First-principles data

InSe (space group P-3m1) by vdW-DF3-opt2 => theoretical density 5.48 g cm⁻³, formation energy ΔE_cp relative to the most competing phases -14 meV per atom [measured: InSe (phase not stated): density 5560 kg/m³]
Ge39TcTe8Se32 (space group P1, triclinic) by r2SCAN => theoretical density 5.35 g cm⁻³, formation energy ΔE_cp relative to the most competing phases 97 meV per atom, cohesion energy 3.32 eV per atom, D(E_F) 0.00 per eV per atom
Zr6AlSn (space group P-6m2, hexagonal) by r2SCAN => theoretical density 6.62 g cm⁻³, formation energy ΔE_cp relative to the most competing phases 34 meV per atom, cohesion energy 5.46 eV per atom, D(E_F) 0.59 per eV per atom
Cs9Ag3Sb2I6 (space group R-3m, rhombohedral) by r2SCAN+rVV10 => theoretical density 4.85 g cm⁻³, formation energy ΔE_cp relative to the most competing phases 16 meV per atom, cohesion energy 2.76 eV per atom